Calculated properties

the reactant complex of the gas-phase abstraction Rh(acac)(cod) + CH3 → Rh(cyclo[CH2CH2CHCHCH2CHCHCH])(acac) + CH4, doublet; acac: acetylacetonate, cod: 1,5-cyclooctadiene / ωB97M-V//ωB97X-D3(BJ) (remark: not checked against measurements) / enthalpy at 298 K relative to the separated reactants: -39.1 kJ/mol
amorphous In-Ga mixed oxide with a molar In-to-Ga ratio of 1:1, O atom (bonded to 2 In and 1 Ga; 3.34 Å from the defect) (the lower in coupling of 2 such) at an O vacancy with one H 3.4 Å away (charge -1; as H on metal; the missing O was bonded to 3 In and 1 Ga; the metals nearest to the vacant site are In at 1.5 Å, In at 2.0 Å, Ga at 2.2 Å, In at 3.3 Å and Ga at 3.6 Å) / LAK on r2SCAN geometries (remark: such values missed their lab check; a learned potential made the glass; metals trap two of the electrons, and in HSE06 such forms are almost never as stable as charge +1) / quadrupole coupling C_Q of ¹⁷O: -4.22 MHz
TiI4 adsorbed on Al-terminated Al3Ti(110) precovered with 3.6 CH3CH(CH2)CH3 per nm², 1.4 nm² cell / rev-vdW-DF2 (remark: this method missed its lab check on clean surfaces; it may split as it lands) / adsorption energy (negative if bound): -0.80 eV
amorphous Ga-Zn mixed oxide with a molar Ga-to-Zn ratio of 1:1, Zn atom (bonded to 4 O; 3.69 Å from the defect) at interstitial H (charge +1; as a hydroxyl; nearest metals Ga at 2.3 Å, Zn at 2.4 Å, Zn at 2.5 Å, Ga at 2.7 Å and Ga at 2.8 Å) / r2SCAN (remark: not checked against measurements; a learned potential made the glass; without the cell's charged background, about 0.2 eV higher per unit of positive charge; with the core hole its sign may differ) / initial-state Zn 1s binding-energy shift (relative to its element's mean in the defect-free film): 0.25 eV / initial-state Zn 1s binding-energy shift (relative to the same atom without the defect): 0.10 eV
8-formula-unit SrTiO3 perovskite supercell with 4 Ba substituted for Sr, one quasi-random cell, (110) film at -2% biaxial strain, space group Ama2 / LDA (remark: not checked against measurements; for one orientation of the dopants) / strain energy relative to the stress-free cell: 57.3 meV per formula unit / mean in-plane stress (positive if tensile): -8.3 GPa
α-cristobalite SiO2(101) with 4.9 single silanols per nm², band of the Si-O stretch of OH bonded to Si (the higher in wavenumber of 2 such; one mode per cell) at the reacting site after the step O-H* + Hf(MeCp)2Me(OMe) → O-Hf(MeCp)Me(OMe)* + MeCpH, 1.6 nm² cell / PBEsol (remark: the product may have lower forms) / mean length of the stretching bonds: 1.624 Å
the reaction Al(CH3CH(CH2)CH3)(dmap)* → Al(CH3CH(CH2)CH3)* + dmap* on Al-terminated NiAl(100), dmap: 1-dimethylamino-2-propoxide / harmonic transition-state theory on optB88-vdW//rev-vdW-DF2 (remark: the same calculation in rev-vdW-DF2 missed its lab check on barriers; DFT didn't follow the whole path) / log10 of the forward rate constant in s⁻¹ (200 °C): 5.1 / log10 of the forward rate constant in s⁻¹ (300 °C): 6.5 / log10 of the forward rate constant in s⁻¹ (400 °C): 7.5 / log10 of the backward rate constant in s⁻¹ (300 °C, per site at unit coverages): 3.7
gaseous Rh(NH2)4F2 / ωB97X-D3(BJ) (remark: spin-contaminated) / dipole moment: 1.48 D
amorphous In-Zn mixed oxide with a molar In-to-Zn ratio of 1:2, O atom (bonded to 1 In and 3 Zn; 2.64 Å from the defect) at an O vacancy with one H 2.9 Å away (charge -1; as H on metal; the missing O was bonded to 1 In and 3 Zn; the metals nearest to the vacant site are Zn at 1.5 Å, Zn at 1.6 Å, Zn at 1.9 Å, In at 2.7 Å and In at 2.9 Å) / r2SCAN (remark: such values missed their lab check; a learned potential made the glass; metals trap two of the electrons, and in HSE06 such forms are almost never as stable as charge +1) / quadrupole coupling C_Q of ¹⁷O: 3.19 MHz / field-gradient asymmetry η: 0.59
(100) surface of Si0.5Ge0.5 in the 2×1 reconstruction with one H at each end of every dimer, etch step H2O2(g) → H2O (near the surface, with no covalent bond to it) + O (on a further Ge and its neighbour Ge), with the surface's Ge-Ge and Ge-Ge parted (the first reaction of H2O2 near the Ge-Ge back bond of (*Ge)(*Si)(*SiH)GeH), near the site: one Ge that starts bonded to Si at 2.38, Ge at 2.44, Ge at 2.44 and Ge at 2.46 Å, 1.22 nm² cell / r2SCAN+rVV10 (remark: this method missed its lab check on barriers; another bond may react more easily; one random arrangement of the alloy) / activation barrier (from the adsorbed state): 0.75 eV / transition-state energy (relative to the separated reactants): 0.46 eV / reverse barrier: 1.96 eV / overall barrier (largest rise from any state to a later one): 0.75 eV
B-doped rutile TiO2 (3 B on Ti sites and 1 on interstitial sites per 16 f.u.), lowest-energy config. found, stress = 0, SG P1, ideal rutile axes, a ≤ b / PBEsol on r2SCAN+rVV10 geometries (remark: this method missed its lab check; the rutile cell can't hold a distortion that may lower it) / optical permittivity along a: 6.13 / optical permittivity along b: 6.25 / optical permittivity along c: 6.81
SiH3SiHSiH3* on NbSi2(10-12) (Si-terminated) with 5.2 I per nm² pre-adsorbed, cell cross-section 1.53 nm^2 / RPBE//rev-vdW-DF2 (remark: the same calculation in rev-vdW-DF2 missed its lab check on clean surfaces; the surface itself rearranges; the layer rearranges into a higher form than its reference, and a lower one may exist) / formation energy (against SiH4(g) and H2(g)): 0.79 eV
hydroxylated α-Al2O3(0001), with 15.3 bridging OH per nm², surface O atom (bonded to H and 2 Al, and to Al of the adsorbate; donating 2 H bonds to O; 0.2 Å above the adsorbate-free surface's top heavy atom) beside intact adsorbed Al(iBu)3, coverage 0.73 per nm² / r2SCAN on r2SCAN+rVV10 geometries / Bader charge of O (ground state): -1.56 e / Bader charge of O (with the core hole, counting its charge): -0.97 e
zinc-blende boron nitride, Be-H pair (Be_B–H_i), charge -1, spin 1/2, about C3v symmetry, nucleus: N with 4 B at 1.56 to 1.58 Å, 3.09 Å from the atom with the most spin, mean of 3 alike / HSE06 (remark: this charge is never the stable one) / isotropic ¹⁴N hyperfine coupling a: 7.99 MHz / axial ¹⁴N hyperfine coupling b (A∥ = a + 2b): 0.21 MHz / quadrupole coupling eQVzz/h of ¹⁴N: -0.06 MHz / net spin on the atom (in its Voronoi cell): 0.004 electrons / net s spin on the atom (in its PAW sphere): 0.002 electrons / net p spin on the atom (in its PAW sphere): 0.001 electrons
wurtzite Al0.75Sc0.25N with Be on 8.33% of the cation sites and O on 8.33% of the anion sites, stress-free, one quasi-random Al32Sc12Be4N44O4 cell, uniform polarization reversal through the layered hexagonal structure / r2SCAN (remark: the same calculation in r2SCAN+rVV10 missed its lab check; real films switch at far lower fields) / intrinsic coercive field from the path's steepest slope (forward): 17.6 MV/cm / intrinsic coercive field from the path's steepest slope (backward): 16.7 MV/cm
H-terminated Si(100)-(2×1) (one H per dimer atom), band of the bend of CH bonded to two C and Hf (mixed with the C-C stretch of CH bonded to two C and Hf; the 3rd highest in wavenumber of 6 such; 6 modes per cell) at the reacting site after the step Si-H* + Hf(MeCp)2Me(OMe) → Si-Hf(MeCp)2(OMe)* + CH4, supercell cross-section 1.2 nm² / r2SCAN+rVV10 (remark: the product may have lower forms) / share of the named motion in the band: 59 %
otherwise clean GaN(10-10) surface, reaction NH3(g) + CH3* → NH2* + CH4(g) (exchange with a surface group; the molecule's H atom bonds to the surface group's C atom, and the rest of the molecule stays on the surface) at a surface B atom next to N, with an H-terminated N neighbour, 1.32 nm² supercell / HSE06-D3(BJ)//r2SCAN+rVV10 (remark: not checked against measurements) / adsorption energy before reaction (negative if bound): -1.66 eV / reaction energy (from the separated reactants to the separated products): -0.62 eV / reaction energy (from the separated reactants to the adsorbed products, before desorption): -0.94 eV / desorption energy of the gaseous product: 0.31 eV
the aqueous conversion of [Mo(C2H3O2)(OH)3(H2O)2] (distorted octahedral, triplet, ligand bound by 1 carboxyl O) to [MoO(C2H3O2)(OH)(H2O)3] (octahedral, singlet, ligand bound by 1 carboxyl O), balanced by liquid water; ligand, in any protonation state: acetate / r2SCAN-D4/SMD//B3LYP-D4 with no outer waters (remark: not checked against measurements) / standard Gibbs energy change at 25 °C: 50.3 kJ/mol
cubic diamond (carbon), Au substitutional, charge -2, spin 1/2, about Cs symmetry, nucleus: C with 4 C at 1.49 to 1.57 Å, 1.49 Å from the atom with the most spin, mean of 2 alike / DD-PBE0 on HSE06 geometries / isotropic ¹³C hyperfine coupling a: -16.5 MHz / axial ¹³C hyperfine coupling b (A∥ = a + 2b): -0.49 MHz / net spin on the atom (in its Voronoi cell): -0.001 electrons
indium gallium zinc oxide in No. 10, Mg-W pair (Mg_Zn–W_In), Ga and Zn ordered in rows, charge +1, spin 1, on the In site with 6 O at a mean 2.19 Å, about C1 symmetry, nucleus: Zn with 4 O at 1.96 to 2.04 Å, 3.55 Å from the atom with the most spin / HSE06 (remark: sensitive to the k-mesh; the isotropic part lacks core polarization) / principal ⁶⁷Zn hyperfine value (smallest in size): 2.72 MHz / principal ⁶⁷Zn hyperfine value (middle in size): 2.78 MHz / principal ⁶⁷Zn hyperfine value (largest in size): 3.27 MHz
β-Si3N4(0001) with surface densities of 6.0 nm⁻² for NH2 and 6.0 nm⁻² for NH, one impact of a neutral 25 eV Ar atom, incident along the normal, on a line that passes 1.55 Å from H 0.1 Å above the top and 0.40 Å from H 0.8 Å below the top, slab at 0 K / r2SCAN molecular dynamics (remark: not checked against measurements; one trajectory, not a mean) / number of the slab's bonds left broken: 0.00
bare Re(0001), ordered monolayer of the amine C12H27N (R-NH2 → RNH2*, R = dodecyl), 4.36 molecules per nm², 2 per cell / rev-vdW-DF2 (remark: this kind of calculation missed its lab check; such tilts were far too large) / mean tilt of the tails from the surface normal: 41 degrees
zircon-type ZrSiO4, N-Y pair (N_O–Y_Zr), charge 0, spin 1, about Cs symmetry, nucleus: N with 1 Si at 1.78 Å, 1 Zr at 2.26 Å and 1 Y at 2.69 Å, part of the defect and with the most spin / r2SCAN on HSE06 geometries / quadrupole coupling eQVzz/h of ¹⁴N: -5.12 MHz / net spin on the atom (in its Voronoi cell): 1.638 electrons
the gas-phase dissociative ionization e⁻ + S(NEt2)2 → S(NEt2)⁺ + NEt2 + 2 e⁻ / r2SCAN-D4//ωB97X-D3(BJ) (remark: not checked against measurements) / thermochemical threshold energy at 0 K: 9.15 eV
germanium-I, Cr interstitial, at the measured lattice, charge +1, spin 5/2, about Td symmetry, nucleus: Ge with 4 Ge at 2.45 Å, 4.71 Å from the atom with the most spin, mean of 12 alike / HSE06 / net spin on the atom (in its Voronoi cell): 0.006 electrons / net s spin on the atom (in its PAW sphere): 0.002 electrons / net p spin on the atom (in its PAW sphere): 0.001 electrons
OH-covered monoclinic HfO2(-111) (2.3 terminal OH nm⁻², 2.3 bridging OH nm⁻²), band of the Hf-F stretch of F bonded to Hf and Mo (one mode per cell) at the reacting site after the step O-MoF5* + H2O → O-MoF4(OH)* + HF (earlier: MoF6 binds at O-H and loses F as HF), supercell cross-section 1.3 nm² / r2SCAN+rVV10 (remark: such values missed their lab check in r2SCAN+rVV10; other bonds also changed, which the equation doesn't show; the product may have lower forms; less sure, as it couples to atoms that were held) / harmonic wavenumber: 443 cm-1 / harmonic wavenumber with D in place of H: 443 cm-1
amorphous In-Ga-Zn oxide (In:Ga:Zn = 2:3:1), Ga atom (bonded to 4 O; 3.90 Å from the defect) at an O vacancy (charge 0; the missing O was bonded to 2 Ga and 1 Zn; nearest metals Ga at 0.9 Å, Ga at 2.0 Å, Zn at 2.2 Å, Zn at 2.9 Å and Ga at 3.2 Å) / HSE06 on r2SCAN geometries (remark: such values missed their lab check; a learned potential made the glass; includes a lasting rearrangement of the glass) / quadrupole coupling C_Q of ⁷¹Ga: -16.0 MHz
AlMe2(OiPr) adsorbed on 4H-SiC(0001), with one H on each top Si atom, adsorbed as the whole molecule, 1.02 per square nanometre / r2SCAN+rVV10 / deformation energy of the surface: 0.01 eV / deformation energy of the adsorbate: 0.05 eV / interaction energy of the deformed adsorbate and surface: -0.53 eV / nonlocal dispersion term of the adsorption energy: -0.39 eV
amorphous InGaZnO_x (In/Ga/Zn molar ratio 3/1/1), O atom (neighbours Ga at 1.91 Å (which has 5 O), In at 2.07 Å (5 O), In at 2.15 Å (6 O)), quenched sample no. 5, free of defects / r2SCAN ΔSCF (remark: not checked against measurements; a learned potential made the glass) / core-level O 1s binding-energy shift (relative to its element's mean in the defect-free film): -0.29 eV
H3O⁺-mediated Si–O bond hydrolysis in Si(OSiH3)F2–OSiH3 (SiO2 cluster model) in aqueous solution, 1 M etchant, no further explicit water, associative path / B3LYP-D4/C-PCM (remark: this method missed its lab check; with so few waters the barrier may be far off) / Gibbs energy rise at 25 °C (between the two points that set ωB97M-V's barrier): 107.0 kJ/mol
zinc-blende ZnS in F-43m, S on Zn's site, net spin 0 μB at charge 0 and 1 μB at charge -1 / HISS (remark: a lower electronic state was found; such values missed their lab check) / relaxation energy (charge 0, from the geometry of charge -1): 1.15 eV / Huang Rhys factor (charge 0, from the geometry of charge -1): 53 / effective phonon energy (charge 0, along the 0/-1 configuration coordinate): 21 meV / relaxation energy (charge -1, from the geometry of charge 0): 1.51 eV / Huang Rhys factor (charge -1, from the geometry of charge 0): 88 / effective phonon energy (charge -1, along the 0/-1 configuration coordinate): 17 meV
clean Ta(110), C atom (in C8H13Pt; bonded to H and 2 C, and to 2 Ta of the surface) of reacted Pt(MeCp)Me3 (split into C8H13Pt (on Ta) and CH3 (on Ta)), at a coverage of 0.81/nm² / r2SCAN+rVV10 (remark: other products may be lower) / bond length C-H: 1.14 Å / shortest bond length C-C: 1.48 Å / longest bond length C-C: 1.54 Å / shortest bond length C-Ta (to the surface): 2.28 Å / longest bond length C-Ta (to the surface): 2.44 Å / height above the adsorbate-free surface's top heavy atom: 1.9 Å